Computed values

Crystal	Space group	System	Theory	Remark	Average electron effective mass [m0]	experiment
monoclinic Cd1 F1 O2 Sb1	P2₁/m, #11	-2% strain applied along the [010] axis	HSE06+D3	-	1.10	-
15R-SiC	R3m, #160	-0.8% strain applied along the [11̄00] axis	LDA	-	0.35	unstrained SiC (15R, R3m): electron mass 1 m_e
orthorhombic C₃H₃BrO₂	Cmc2₁, #36	at p = 4 GPa	OFR2	doubtful	2.73	-
LaGaN2	P3121	-	r2SCAN	-	0.92	-
monoclinic N8 Si5 Sn1	Pm, #6	-	LAK	-	0.52	-
triclinic Ag1 I6 Na1	P1̄, #2	+0.75% equibiaxial strain in (001)	HSE06	-	1.23	-
monoclinic Br1 Pd1 Te1	C2/m, #12	-	MS2	-	0.33	-
monoclinic S1 Sn1	P2₁/m, #11	+1% equibiaxial strain in (001)	optB88-vdW	-	0.22	unstrained S1 Sn1 (Pnma): electron mass 0.45 m_e (density-of-states, approximate)
tetragonal Al1 Hg2 Li1 Se4	I4̄, #82	-	vdW-DF3-opt2	-	0.12	-
monoclinic C₈H₆Se₂	P2₁/c, #14	at p = 3 GPa	MGGAC	doubtful	1.78	-
LiCd2AlSe4	I-4	-	SCAN+rVV10	-	0.19	-
InGeTe3	R-3	-	LDA	-	0.08	-
triclinic Cs1 H5 O8 P2	P1̄, #2	-	r2SCAN	-	0.50	-
rhombohedral Ga1 Li1 Mn2 O6	R3, #146	FM spin arrangement	SCAN	-	1.02	-
trigonal As2 Cd1 La1 Li1	P3m1, #156	+1.5% equibiaxial strain in (0001)	r2SCAN	doubtful	0.24	-
tetragonal Pb2 S1 Se1	P4mm, #99	-	LDA	doubtful: the gap is so narrow that the bands may be inverted	0.19	-
monoclinic Sb1 Sc1 Se3	P2₁/m, #11	-	LAK	-	0.76	-
moganite (SiO₂)	-	+3% axial strain along [100] at fixed cross-section	MGGAC	-	0.51	SiO2 (amorphous): electron mass 0.5 m_e (film, tunnelling effective mass, thermally grown thin oxide, Fowler-Nordheim tunnelling)
trigonal Cd1 O6 Te1 Ti1	P3̄1c, #163	-	PBEsol	-	0.51	-
vacancy-ordered double perovskite Rb₂SeBr₆	-	-	HSE06	-	0.41	-
monoclinic Ba1 O3 Sb1	C2/m, #12	+0.75% strain applied along the [001] axis	PBEsol	doubtful	0.27	-
triclinic C₁₁H₁₂FIN₄O₃	P1, #1	at p = 0.5 GPa	HSE06+D3(BJ)	-	1.67	-
Ca2Al2S5	P-3m1	-	LDA	-	0.28	-
C24H28N2O4	C2/c	-	rVV10	-	1.79	-
SrAl2ZrO6	R32	-	PBEsol	-	1.75	-
cubic Ag3 Hf1 Li1 Te4	P4̄3m, #215	-	r2SCAN	-	1.01	-
monoclinic C5 Fe1 Se5	C2/c, #15	-	r2SCAN+rVV10	-	3.08	-
trigonal Cd2 Hg1 Mg3 Se6	P3m1, #156	at p = 2 GPa	TASK	-	0.22	-
ilmenite-type LiNbO₃	-	+1.5% strain applied along the [11̄00] axis	mBEEF	doubtful	2.25	-
CsOsF6	R-3m	-0.5% uniaxial strain along [1-100]	AM05	doubtful	5.36	-
Sr2MgSe3	P-3m1	-	r2SCAN	-	0.41	-
orthorhombic Ag1 C2 N3	Cmcm, #63	-	rVV10	-	0.42	-